compound, space group, case, method, result
AgP2F12, -, "substitutional As on the P site (As_P) in a sheet, 1 in 6", LDA, workfunction 10.0 eV
AuCoHf2(0 1 0) surface, "P2_1/m, monoclinic", 8.3 Å film, rMS-RPBEl, theoretical bandgap 0.0 eV